Compound & Symmetry & System & Theory & Remark & Result \\
\hline
luzonite-type Ga₀.₇₅Al₀.₂₅As & - & Ag_Al, ordered phase of the alloy & HSE06 & - & zero-phonon line energy E_ZPL for capture of an electron by the defect with charge -1 0.90 eV \\
ordered Ga₀.₂₅Al₀.₇₅P & P-43m, No. 215 & Ptᵢ, ordered phase of the alloy & HSE06 & a lower state may be missing; this method missed its lab check on levels & zero-phonon line energy E_ZPL for capture of an electron by the defect with charge +1 1.82 eV; lattice reorganization energy λ (e⁻ capture, initial q = +1) 0.41 eV; emission maximum assuming radiative electron capture by a center of charge +1 1.41 eV; PL FWHM (300 K, electron capture, initial charge +1) 0.36 eV \\
1T-HfS₂ & - & Co_Hf & r2SCAN+rVV10 with HSE06 band edges & this method missed its lab check on levels & zero-phonon line energy E_ZPL for capture of an electron by the defect with charge 0 1.52 eV; lattice reorganization energy λ (e⁻ capture, initial q = 0) 0.30 eV; average phonon energy for electron capture in charge state 0 29 meV; lower bound on the Huang–Rhys factor S for electron capture in charge state 0 10.3; classical barrier for nonradiative electron capture in the 0 charge state 1.23 eV; PL FWHM (300 K, electron capture, initial charge 0) 0.31 eV \\
ZrSiO4 & I41/amd & Ga on Si's site & HSE06 & not checked against measurements & zero-phonon line energy E_ZPL for capture of an electron by the defect with charge 0 5.75 eV; lattice reorganization energy λ (e⁻ capture, initial q = 0) 1.33 eV; average phonon energy for electron capture in charge state 0 56 meV; lower bound on the Huang–Rhys factor S for electron capture in charge state 0 23.8; classical barrier for nonradiative electron capture in the 0 charge state 3.69 eV; emission maximum assuming radiative electron capture by a center of charge 0 4.43 eV \\
GaP & - & Rh_Ga & DD-RSH-CAM & - & ZPL energy for hole capture by the -1 charge state 1.29 eV; reorganization energy for hole capture by the q = -1 defect 0.25 eV; mean energy of the phonons coupled to hole capture by a centre of charge -1 30 meV; lower limit of the Huang-Rhys parameter for hole capture at q = -1 8.4; classical barrier for nonradiative hole capture in charge state -1 1.09 eV; luminescence band maximum for radiative capture of a hole by the defect with charge -1 1.04 eV \\
zinc blende ZnS & F-43m, No. 216 & Te_S & DD-RSH-CAM & - & zero-phonon line energy E_ZPL for capture of an electron by the defect with charge +1 3.69 eV; lattice reorganization energy λ (e⁻ capture, initial q = +1) 0.44 eV; average phonon energy for electron capture in charge state +1 27 meV; lower bound on the Huang–Rhys factor S for electron capture in charge state +1 16.2; classical barrier for nonradiative electron capture in the +1 charge state 6.02 eV; emission maximum assuming radiative electron capture by a center of charge +1 3.25 eV \\
ZnInGaO4 & R3m & interstitial Co & r2SCAN with HSE06 band edges & a lower state may be missing & ZPL energy for hole capture by the +1 charge state 2.48 eV; reorganization energy for hole capture by the q = +1 defect 0.71 eV; mean energy of the phonons coupled to hole capture by a centre of charge +1 60 meV; lower limit of the Huang-Rhys parameter for hole capture at q = +1 11.8; classical barrier for nonradiative hole capture in charge state +1 1.09 eV; full width at half maximum of the emission band at 300 K for hole capture at charge +1 0.54 eV \\
Dy₂O₃ & Ia-3, No. 206 & Ba_Dy, Wyckoff 8a site, 6-fold coordinated by O, mean neighbour distance 2.28 Å & r2SCAN with HSE06 band edges + a polaron self-interaction correction & a charge may not be stable; this method missed its lab check on levels & zero-phonon line energy E_ZPL for capture of an electron by the defect with charge 0 4.35 eV; lattice reorganization energy λ (e⁻ capture, initial q = 0) 1.13 eV; average phonon energy for electron capture in charge state 0 49 meV; lower bound on the Huang–Rhys factor S for electron capture in charge state 0 23.0; classical barrier for nonradiative electron capture in the 0 charge state 2.30 eV; PL FWHM (300 K, electron capture, initial charge 0) 0.64 eV \\
ordered Mg₀.₅Zn₀.₅O & Pmc2₁, No. 26 & Auᵢ, ordered phase of the alloy & DD-RSH-CAM & a lower state may be missing; a charge may not be stable; this method missed its lab check on levels & zero-phonon line energy E_ZPL for capture of an electron by the defect with charge +2 4.46 eV; lattice reorganization energy λ (e⁻ capture, initial q = +2) 1.48 eV; emission maximum assuming radiative electron capture by a center of charge +2 2.98 eV; PL FWHM (300 K, electron capture, initial charge +2) 0.73 eV \\
ordered Ga₀.₅Al₀.₅Sb & P-4m2, No. 115 & W_Ga, ordered phase of the alloy & HSE06 & - & ZPL energy for hole capture by the 0 charge state 0.63 eV; reorganization energy for hole capture by the q = 0 defect 0.09 eV; luminescence band maximum for radiative capture of a hole by the defect with charge 0 0.54 eV; full width at half maximum of the emission band at 300 K for hole capture at charge 0 0.16 eV \\
ordered AlSb₀.₅As₀.₅ & P-4m2, No. 115 & Tiᵢ, ordered phase of the alloy & r2SCAN+rVV10 with HSE06 band edges & a lower state may be missing & zero-phonon line energy E_ZPL for capture of an electron by the defect with charge +2 0.87 eV; lattice reorganization energy λ (e⁻ capture, initial q = +2) 0.10 eV; PL FWHM (300 K, electron capture, initial charge +2) 0.17 eV \\
YAl₃N₄ & Cm, No. 8 & Re_Y, ordered phase of the alloy & DD-RSH-CAM & - & ZPL energy for hole capture by the +1 charge state 2.36 eV; reorganization energy for hole capture by the q = +1 defect 0.78 eV; mean energy of the phonons coupled to hole capture by a centre of charge +1 69 meV; lower limit of the Huang-Rhys parameter for hole capture at q = +1 11.3; classical barrier for nonradiative hole capture in charge state +1 0.81 eV; luminescence band maximum for radiative capture of a hole by the defect with charge +1 1.59 eV \\